Simulation summary

BeCu$_4$O$_6$ (R$\bar{3}$m)
functional: optB88-vdW
remark: doubtful
average DOS within approximately ±0.4 eV of the Fermi level: 0.512 states/eV per atom
maximum atom-resolved spin moment: 0.000 μB

CuMnSb (I-4m2), +2.25% biaxial strain in the (110) plane
functional: DFT (PBEsol)
average DOS within approximately ±0.4 eV of the Fermi level: 0.402 states/eV per atom
maximum atom-resolved spin moment: 3.765 μB
strain energy: 4.603 meV/atom
mean in-plane stress σ$_∥$ (positive = tensile): 2.077 GPa
measured: unstrained CuMnSb (cubic, F-43m): ordered moment 3.9 μB (for Mn, 4.2 K)

Re2SSe3 (P-3m1)
functional: LDA+SOC
average DOS within approximately ±0.4 eV of the Fermi level: 0.660 states/eV per atom

TaVS$_5$ (Pmm2)
functional: DFT (r2SCAN)
average DOS within approximately ±0.4 eV of the Fermi level: 0.455 states/eV per atom
spin polarization near E$_F$: 49.38 %
maximum atom-resolved spin moment: 1.128 μB

AuCuO (Cmme), on the lattice of InCuO
functional: DFT-LDA
average DOS within approximately ±0.4 eV of the Fermi level: 0.271 states/eV per atom

ZrWTe$_4$ (Pc)
functional: DFT (r2SCAN)
average DOS within approximately ±0.4 eV of the Fermi level: 0.511 states/eV per atom

TiZn$_2$ (P6$_3$/mmc), on the lattice of TiMn2
functional: DFT (r2SCAN)
average DOS within approximately ±0.4 eV of the Fermi level: 0.407 states/eV per atom
spin polarization near E$_F$: -7.02 %
maximum atom-resolved spin moment: 1.060 μB

Al (Fmmm)
functional: revPBE
average DOS within approximately ±0.4 eV of the Fermi level: 0.393 states/eV per atom

FeTe (Cmcm)
functional: WC
remark: not the ground state
average DOS within approximately ±0.4 eV of the Fermi level: 1.314 states/eV per atom
maximum atom-resolved spin moment: 1.583 μB
measured: FeTe (P4/nmm): ordered moment 2.3 μB (for Fe, approximate)

Ti4SSeTe6 (Pm)
functional: r²SCAN+rVV10
average DOS within approximately ±0.4 eV of the Fermi level: 0.436 states/eV per atom

Ta$_3$NbS$_7$Se (P3m1), +3% biaxial strain in the (0001) plane, other dimensions held
functional: r²SCAN+SOC
remark: doubtful
average DOS within approximately ±0.4 eV of the Fermi level: 0.640 states/eV per atom

CrNi$_2$B$_3$ (Amm2)
functional: DFT (PBEsol)
average DOS within approximately ±0.4 eV of the Fermi level: 0.533 states/eV per atom

TaSnPt$_2$Se$_8$ (P2/m)
functional: DFT-LDA
average DOS within approximately ±0.4 eV of the Fermi level: 0.465 states/eV per atom

V$_2$WMoTe$_8$ (P$\bar{6}$m2)
functional: DFT (PBE)
average DOS within approximately ±0.4 eV of the Fermi level: 0.312 states/eV per atom
spin polarization near E$_F$: -16.18 %
maximum atom-resolved spin moment: 1.281 μB

ZrCo$_6$Ge$_3$Si$_3$ (P$\bar{6}$m2), at 1.5 GPa
functional: DFT (r2SCAN)
average DOS within approximately ±0.4 eV of the Fermi level: 0.554 states/eV per atom

Cd$_5$HgTe$_6$ (C2/m)
functional: PW91
remark: doubtful
average DOS within approximately ±0.4 eV of the Fermi level: 0.214 states/eV per atom